Calculated properties

GGA-PBEsol predicts that dhcp aluminum (+3% biaxial strain in the (0001) plane, other dimensions held) has a density of states within about 0.2 eV of the Fermi level of 0.434 states/eV per atom, a mean Fermi velocity of 12.78 10⁵ m/s, an energy relative to the unstrained cell of 16.76 meV/atom and a mean in-plane stress, positive in tension of 4.915 GPa.
LDA predicts that SnSbCl (space group P3m1) (at 2 GPa) (remark: doubtful) has a density of states within about 0.2 eV of the Fermi level of 0.312 states/eV per atom.
GGA-PBEsol predicts that a two-dimensional crystal of AlTaSe2Te2 (+1.5% uniaxial strain along a shortest lattice vector) has a density of states within about 0.2 eV of the Fermi level of 0.303 states/eV per atom and a uniaxial stress, positive in tension of 0.555 N/m.
LDA predicts that InGa3N3Sb (space group P3m1) has a density of states within about 0.2 eV of the Fermi level of 0.127 states/eV per atom.
LAK predicts that Au3CuSn4 (space group P2/m) (-2.4% biaxial strain in the (010) plane, other dimensions held) has a density of states within about 0.2 eV of the Fermi level of 0.292 states/eV per atom.
GGA-PBE gives Heusler AuCuZn2 (space group Fm-3m) (+2% uniaxial strain along [111]) a density of states within about 0.2 eV of the Fermi level of 0.247 states/eV per atom and a mean Fermi velocity of 13.50 10⁵ m/s.
GGA-PBEsol gives a two-dimensional crystal of Re3S4Se2 a density of states within about 0.2 eV of the Fermi level of 0.410 states/eV per atom.
rSCAN gives rock-salt titanium carbide a density of states within about 0.2 eV of the Fermi level of 0.129 states/eV per atom.
GGA-PBE predicts that Pb4C3Ge (space group P-43m) has a density of states within about 0.2 eV of the Fermi level of 0.204 states/eV per atom.
LAK predicts that Ba2BiTaO6 (space group P4/mmm) (at 5 GPa) (remark: doubtful) has a density of states within about 0.2 eV of the Fermi level of 0.095 states/eV per atom.
GGA-PBEsol predicts that BAlNSb (space group Pmm2) has a density of states within about 0.2 eV of the Fermi level of 0.270 states/eV per atom and a mean Fermi velocity of 6.763 10⁵ m/s.
GGA-PBEsol gives ordered Hf0.2Ti0.8N (space group Immm) (+2.4% shear strain between [010] and [001]) a density of states within about 0.2 eV of the Fermi level of 0.408 states/eV per atom.